- Zn2BeO3 (Cmc21), temperature: 300: DFT (r2SCAN) lattice thermal conductivity in its best direction at 300 K by the Boltzmann equation in r2SCAN 21.87 W/(m K), mean lattice thermal conductivity with one isotope of each element at 300 K by the Boltzmann equation in r2SCAN 21.73 W/(m K), share of the heat-carrying phonons' scattering that is by four-phonon collisions at 300 K by the Boltzmann equation in r2SCAN 5.2 %, free path beyond which half of the heat is carried at 300 K by the Boltzmann equation in r2SCAN 164.7 nm, lattice thermal conductivity along a at 300 K by the Boltzmann equation in r2SCAN 18.58 W/(m K), lattice thermal conductivity along b at 300 K by the Boltzmann equation in r2SCAN 20.95 W/(m K)
- ZnLa2BaTe5 (I4/mcm), temperature: 300: DFT (r2SCAN) lattice thermal conductivity in its best direction at 300 K by the Boltzmann equation in r2SCAN 0.45 W/(m K), mean lattice thermal conductivity with one isotope of each element at 300 K by the Boltzmann equation in r2SCAN 0.42 W/(m K), share of the heat-carrying phonons' scattering that is by four-phonon collisions at 300 K by the Boltzmann equation in r2SCAN 17.8 %, free path beyond which half of the heat is carried at 300 K by the Boltzmann equation in r2SCAN 5.9 nm, lattice thermal conductivity along a at 300 K by the Boltzmann equation in r2SCAN 0.45 W/(m K), lattice thermal conductivity along b at 300 K by the Boltzmann equation in r2SCAN 0.45 W/(m K)